Crystal & System & Theory & Remark & Bond dissociation energy D_0 [eV] \\
\hline
the gas-phase dissociation LuS → Lu + S & - & ωB97M-V//ωB97X-D3(BJ) & not checked against measurements; includes a large, rough spin-orbit shift; an atom's spin-orbit lowering may be too small & 4.99 \\
the gas-phase dissociation AlBr3(PMe3) → AlBr2(PMe3) + Br & - & r2SCAN-D4//ωB97X-D3(BJ) & not checked against measurements & 4.45 \\
GaH$_{2}$(NH$_{3}$) → GaH$_{2}$ + NH$_{3}$ (gas phase) & - & B2GP-PLYP-D3(BJ)//ωB97X-D3(BJ) & not checked against measurements & 0.70 \\
reaction SiFBr(g) → SiF(g) + Br(g) & - & CCSD(T)//ωB97X-D3(BJ) & not checked against measurements & 3.87 \\
gas-phase dissociation MoCl(NCMe)2 → Mo(NCMe)2 + Cl & NCMe: acetonitrile & ωB97M-V//ωB97X-D3(BJ) & not checked against measurements & 4.46 \\
the gas-phase dissociation 4-NCC6H4NH2 → C7H5N2 (SMILES N#Cc1ccc([NH])cc1) + H & parent molecule: 4-aminobenzonitrile & B2GP-PLYP-D3(BJ)//ωB97X-D3(BJ) & not checked against measurements; spin-contaminated & 4.12 \\
reaction GeH$_{3}$Cl(g) → GeH$_{2}$Cl(g) + H(g) & - & PBE0-D3(BJ)//ωB97X-D3(BJ) & not checked against measurements & 3.37 \\
gas-phase dissociation TaF5(py) → TaF4(py) + F & py: pyridine & ωB97M-V//ωB97X-D3(BJ) & not checked against measurements & 6.29 \\
the gas-phase dissociation Mo(O)H2 → MoH2 + O & - & CCSD(T)//ωB97X-D3(BJ) & not checked against measurements; some of this molecule's thresholds have a large triples correction & 6.57 \\
gas-phase dissociation ZrMe → Zr + CH3 & - & ωB97M-V//ωB97X-D3(BJ) & not checked against measurements; a ground state's spin is unsure; an atom's spin-orbit lowering may be too small & 2.60 \\
gas-phase dissociation BH2(NEtMe) → BH(NEtMe) + H & - & CCSD(T)//ωB97X-D3(BJ) & not checked against measurements & 4.52 \\
reaction TaOI(g) → TaO(g) + I(g) & - & ωB97M-V//ωB97X-D3(BJ) & not checked against measurements; includes a large, rough spin-orbit shift; a ground state's spin is unsure & 2.74 \\